{"formula": "third intermediate in the aqueous cleavage of the Si-O bond of Si(OH)2F-OSi(OH)3 (a cluster model of SiO2) by acid hydrolysis with H3O⁺", "case": "4 further explicit waters, etchant at 1 mol/L, associative path; at this point: adduct", "xc": "ωB97M-V/SMD//B3LYP-D4", "Wiberg index of the scissile Si–O bond to the leaving group": 0.35, "IAO-derived charge of the silicon center [e]": 1.94, "IAO charge on the leaving O [e]": -0.84}
{"formula": "monoclinic zirconia", "case": "pair made of scandium replacing zirconium and lanthanum replacing zirconium, charge -1, spin 1/2, about C1 symmetry, nucleus: Zr with 7 O at 2.02 to 2.37 Å, 2.09 Å from the atom with the most spin", "xc": "DD-PBE0 on HSE06 geometries", "remark": "this charge is never the stable one", "e²qQ/h (⁹¹Zr) [MHz]": -44.0, "Voronoi spin population of the atom [electrons]": -0.017}